RPBE at r²SCAN's lattice predicts that a C–Ti defect pair (CO–TiZr) in monoclinic zirconia (charge state +4, 3-fold coordinated O site, C1 symmetry) (remark: the structure may be metastable in r2SCAN) has an average C–O bond length over 2 bonds to the defect C of 1.291 Å. RPBE at r²SCAN's lattice predicts that a C–Sr defect pair (CO–SrHf) in ferroelectric orthorhombic hafnium oxide (charge state +1, 3-fold coordinated O site, C1 symmetry) has an average C–O bond length over 2 bonds to the defect C of 1.407 Å. DFT-r2SCAN predicts that a C–La defect pair (CO–LaHf) in ordered Hf0.5Zr0.5O2 (Pc) (polar o-phase, alternating Hf/Zr (001) layers, q = +1, 4-coordinate O site, defect point group C1) has an average C–O bond length over 2 bonds to the defect C of 1.492 Å and a net spin magnetic moment of 0 μB.